Computed values

SCAN gives ordered Sn0.5Si1.5GeC (space group Cmm2, #35) (at 7.5 GPa) a density of states within about 0.2 eV of the Fermi level of 0.185 states/eV per atom.

PBE+D3(BJ) predicts that ordered BiSbSe1.5Te1.5 (space group Cm, #8) (-3% uniaxial strain along [010], other dimensions held) has an energy relative to the unstrained cell of 7.365 meV/atom and a uniaxial stress, positive in tension of -2.698 GPa.

HSE06@PBE gives ordered AlP0.5As0.5 (space group R3m, #160) (+1.2% biaxial strain in the (0001) plane) a theoretical band gap of 2.15 eV.

PBEsol gives hafnium tungsten boride (HfWB) (space group P3m1, #156) a lowest optical phonon at the zone centre (negative if imaginary) of 122.8 cm⁻¹.

revPBE gives a 2D sheet of Fe2SbPSe6 (+1.5% biaxial strain in its plane) a magnetic moment of 0.18 μB per atom.

PBE+D3(BJ) gives tungsten molybdenum vanadium selenide (WMo2VSe8) (space group Pm, #6) a volume of 19.6 Å³ per atom.

PBEsol gives Hf2Ti2C3N (space group R-3m, #166) (+2% biaxial strain in the (0001) plane) a lattice constant a of 3.211 Å, a lattice constant c of 30.19 Å, a density of 9.293 g/cm³, a mean distance to the nearest neighbour of 2.224 Å, a shortest distance from Hf to its first shell of neighbours of 2.227 Å and a longest distance from Hf to its first shell of neighbours of 2.301 Å.

LDA gives CuSn4 (space group Ccce) a volume of 22.8 Å³ per atom.

PBE predicts that ZnPdO2 (space group Pmna) has a formation energy of -0.89 eV per atom.

r²SCAN predicts that lithium nickel titanium oxide (Li2Ni2TiO5) (space group C2, #5) has a magnetic moment of 0.00 μB per atom.

PBE predicts that silver tantalum phosphide (AgTaP2) (space group R-3m, #166) (remark: doubtful: the k-mesh, or the interpolation on it, may be too coarse) has a density of states within about 0.2 eV of the Fermi level of 0.346 states/eV per atom.

PET-OMat-S (machine-learned potential) gives ordered Sn0.0625Ge0.0625Si0.875 (space group P-42m, #111) a lowest optical phonon at the zone centre (negative if imaginary) of 87.45 cm⁻¹.

PBEsol predicts that yttrium tantalum oxide (YTaO4) (space group P2_1, #4) (+1% biaxial strain in the (001) plane) has a hole mass (harmonic mean over directions) of 2.071 m_e, an energy relative to the unstrained cell of 2.423 meV/atom and a mean in-plane stress, positive in tension of 3.525 GPa.

PBE gives t-Te (+2% biaxial strain in the (0001) plane, other dimensions held) a lowest optical phonon at the zone centre (negative if imaginary) of 78.68 cm⁻¹.

PBE+D3(BJ) gives In2TeSe (space group R3m) a lattice constant a of 4.171 Å, a lattice constant c of 25.30 Å, a density of 5.700 g/cm³ and a mean distance to the nearest neighbour of 2.747 Å.

r²SCAN gives cubic VFeSb (remark: doubtful: a missing or small moment may come from starting with too little spin, or none) an elastic constant C44 of 52.14 GPa.